## Fm-3m LaSe(100) on Pna21 BeSiN2(010)
r2SCAN+rVV10 with HSE06 band edges results
remark: this method failed a lab check: a barrier's change between two metals on one substrate
n-SBH: 3.23 eV
p-SBH: 3.27 eV